[HSE] beta-Ga2O3 (C2/m), Ge on Ga's site next to Zn on Ga's site, charge +1, spin 1/2, on the Ga site with 4 O at a mean 1.84 Å and the Ga site with 4 O at a mean 1.84 Å, about C1 symmetry, nucleus: Ga with 4 O at 1.83 to 1.87 Å, 3.27 Å from the atom with the most spin (remark: the isotropic part lacks core polarization): ⁶⁹Ga principal hyperfine coupling constant (smallest in magnitude) = -26.7 MHz, intermediate-magnitude principal value of the ⁶⁹Ga hyperfine tensor = -27.8 MHz, ⁶⁹Ga principal hyperfine coupling constant (largest in magnitude) = -28.5 MHz
[HSE] GaN, complex of a P dopant on a N site and a Li dopant on a Ga site, charge -1, spin 1/2, about C3v symmetry, nucleus: Ga with 4 N at 1.89 to 1.97 Å, 3.62 Å from the atom with the most spin, mean of 6 alike (remark: the isotropic part lacks core polarization): ⁶⁹Ga principal hyperfine coupling constant (smallest in magnitude) = -12.5 MHz, intermediate-magnitude principal value of the ⁶⁹Ga hyperfine tensor = -13.0 MHz, ⁶⁹Ga principal hyperfine coupling constant (largest in magnitude) = -13.5 MHz